DFT results

Si42C10O64 model of amorphous silicon oxycarbide containing 9 at.% carbon and no hydrogen, reaction Si-C + CH3OH → Si-OCH3 + H-C of one molecule with one Si-C bond, for a single site chosen for its low-energy transition state, bond length 1.94 Å, the Si under attack bound to 3 O and 1 C and the departing C to 4 Si, Si–C–Si angles to the bond 106°, 110° and 114° by transition-state theory on r²SCAN+rVV10 (remark: not checked against measurements; the glass is a bond-switching model; no tunnelling or back reaction) => base-10 logarithm of the ZPE-inclusive rate prefactor in s⁻¹ at 900 °C 11.4
borosilicate glass (Si30B8O72 model, Si:B = 15:4), reaction Si-O + H2 → Si-H + H-O of one molecule with one Si-O bond, one typical bond, r = 1.62 Å, θ(Si–O–Si) = 136°, nearest neighbors of attacked Si: 4 O, of leaving O: 2 Si by transition-state theory on r²SCAN+rVV10 (remark: not checked against measurements; the glass is a bond-switching model; no tunnelling or back reaction) => base-10 logarithm of the ZPE-inclusive rate prefactor in s⁻¹ at 25 °C 11.5, log₁₀ of the elementary-step rate constant in s⁻¹ once the molecule has reached the bond, at 400 °C -7.9, lg r at 400 °C (reaction frequency r per bond in s⁻¹, gas uptake equilibrated at 1 bar) -13.8, base-10 logarithm of the ZPE-inclusive rate prefactor in s⁻¹ at 400 °C 11.4, log₁₀ of the elementary-step rate constant in s⁻¹ once the molecule has reached the bond, at 900 °C 0.2, lg r at 900 °C (reaction frequency r per bond in s⁻¹, gas uptake equilibrated at 1 bar) -5.1